Calculations on the reaction O-Fe(C5H5)* + H2O → O-Fe(OH)* + CpH (co-reactant's ligand exchange; following O-H* + FeCp2 → O-Fe(C5H5)* + CpH; the grafted Fe is bonded to one O and one OH of the surface) on α-cristobalite SiO<sub>2</sub>(101) surface with a single-silanol density of 4.9 nm⁻² (slab model with a 1.63 nm² lateral cell) with ωB97M-V//r2SCAN+rVV10 (remark: not checked against measurements) yield a binding energy before reaction (negative if bound) of -0.78 eV, an energy change on going from the separated reactants to the separated products of 0.55 eV, an energy of reaction from isolated reactants to isolated products, at the best site identified of 0.18 eV, a reaction energy ΔE, separated reactants → adsorbed products (before desorption) of -0.15 eV and an energy needed to release the adsorbed product into the gas phase of 0.70 eV.
Calculations on the reaction O-H* + GaMe3 → O-GaMe2* + CH4 (first ligand exchange) on chlorinated α-Al<sub>2</sub>O<sub>3</sub>(0001) (terminal Cl: 5.1 per nm², bridging OH: 5.1 per nm²) (slab model with a 1.37 nm² lateral cell) with ωB97M-V//r2SCAN+rVV10 (remark: not checked against measurements) yield a binding energy before reaction (negative if bound) of -0.47 eV.
With HSE06-D3(BJ)//r2SCAN+rVV10, we obtain for the etch step (*Si)2SiBr2 + Cl(g) → (*Si)SiBr2Cl + *Si• (Cl• breaking the Si-Si back bond; once the site has reacted with 1 Br2) on Si(100)(2×1)-Br, one Br atop each dimer atom (periodic surface cell, 1.18 nm² in area) (remark: not checked against measurements; includes the strain of a crowded layer; one ligand starts as a bridge to another atom; without the halogen atom's spin-orbit coupling) an initial-state adsorption energy E<sub>ads</sub> (negative values indicate binding) of -0.47 eV.
Calculations on the etch step *SnBr + HBr(g) → *SnBr-Br + H (on 1 O) (HBr splitting its H-Br bond; once the site has reacted with 1 HBr) on bare (110) surface of rutile SnO<sub>2</sub> (simulation box with 1.29 nm² in-plane area) with r2SCAN+rVV10 (remark: not checked against measurements; sensitive to the slab's thickness) yield a binding energy of the reactant to the surface (negative if bound) of -0.43 eV.
With RPBE//r2SCAN+rVV10, we obtain for the reaction GaCl3(g) + H* → GaCl2* + HCl(g) (exchange with a surface group; the two bonds swap partners) at a surface Ge atom on hydrogen-passivated germanium (111) surface (slab model with a 1.25 nm² lateral cell) (remark: not checked against measurements) a binding energy before reaction (negative if bound) of 0.00 eV, an energy change on going from the separated reactants to the separated products of 0.29 eV, a reaction energy ΔE, separated reactants → adsorbed products (before desorption) of 0.40 eV and an energy needed to release the adsorbed product into the gas phase of -0.11 eV.
With rev-vdW-DF2//r2SCAN+rVV10, we obtain for the reaction GaMe3 → GaMe2* + Me* (dissociative adsorption) on uncovered W(110) surface (slab model with a 1.13 nm² lateral cell) (remark: not checked against measurements) a binding energy before reaction (negative if bound) of -1.65 eV, a reaction energy ΔE, separated reactants → product of -2.60 eV and a reaction energy ΔE, separated reactants → product, at the most favorable site found of -2.68 eV.
With HSE06-D3(BJ)//r2SCAN+rVV10, we obtain for the reaction CH3(g) + H* → CH4(g) (abstraction by a radical) at a surface N atom on H-passivated GaN(000-1) (fractional H surface coverage 0.75, slab supercell with 1.05 nm² surface area per side) (remark: not checked against measurements) a binding energy before reaction (negative if bound) of -0.26 eV, an energy change on going from the separated reactants to the separated products of 0.10 eV, a reaction energy ΔE, separated reactants → adsorbed products (before desorption) of -0.13 eV and an energy needed to release the adsorbed product into the gas phase of 0.22 eV.
With RPBE//r2SCAN+rVV10, we obtain for the reaction O-H* + AlMe2(OiPr) → O-AlMe(OiPr)* + CH4 (first ligand exchange) on wurtzite-phase ZnO(10-10) carrying 3.0 terminal OH/nm², 3.0 bridging OH/nm² and 3.0 H<sub>2</sub>O/nm² (slab model with a 1.34 nm² lateral cell) (remark: not checked against measurements) a binding energy before reaction (negative if bound) of -0.56 eV, an energy change on going from the separated reactants to the separated products of -1.10 eV, an energy of reaction from isolated reactants to isolated products, at the best site identified of -2.11 eV, a reaction energy ΔE, separated reactants → adsorbed products (before desorption) of -0.90 eV and an energy needed to release the adsorbed product into the gas phase of -0.21 eV.
With HSE06-D3(BJ)//r2SCAN+rVV10, we obtain for the ligand transfer F* + SiBr4 → Br* + SiFBr3, which hands Br to a top Hf atom (originally bonded to 6 F) on HfF<sub>4</sub>(100) (periodic surface cell, 1.52 nm² in area) (remark: not checked against measurements) an initial-state adsorption energy E<sub>ads</sub> (negative values indicate binding) of -0.63 eV, a reaction energy before product desorption, relative to the separated reactants of -0.72 eV and an E<sub>rxn</sub> for the most stable form of the surface found, isolated reactants to isolated products of -0.28 eV.
With r2SCAN+rVV10, we obtain for the reaction N-H* + BF3 → N-BF2* + HF (first ligand exchange) on (0001) face of β-Si<sub>3</sub>N<sub>4</sub> bearing 6.0 NH<sub>2</sub> and 6.0 NH per 100 Å² (simulation box cross-sectional area: 1.50 nm2) (remark: not checked against measurements) an initial-state adsorption energy ΔE<sub>ads</sub> (negative if energetically favourable) of -1.48 eV, a final-state energy with the by-product desorbed, referenced to the isolated reactants of 0.04 eV, a ΔE (separated reactants → adsorbed products, before desorption) of -0.28 eV and an energy change on desorption of the product molecule (adsorbed → gas) of 0.32 eV.
With r2SCAN+rVV10, we obtain for the etch step *TiCl + HCl(g) → *TiCl-Cl + H (on 1 O) (HCl splitting its H-Cl bond; once the site has reacted with 1 HCl) on bare (110) surface of rutile TiO<sub>2</sub> (periodic surface cell, 1.15 nm² in area) (remark: not checked against measurements; sensitive to the slab's thickness) an initial-state adsorption energy E<sub>ads</sub> (negative values indicate binding) of -0.70 eV.
With r2SCAN+rVV10, we obtain for the ligand transfer F* + SnCl4 → Cl* + SnFCl3, which hands Cl to a top Mg atom (originally bonded to 5 F) on MgF<sub>2</sub>(110) (periodic surface cell, 1.58 nm² in area) (remark: not checked against measurements) an initial-state adsorption energy E<sub>ads</sub> (negative values indicate binding) of -1.40 eV, a reaction energy before product desorption, relative to the separated reactants of -1.02 eV and an E<sub>rxn</sub> for the most stable form of the surface found, isolated reactants to isolated products of 1.18 eV.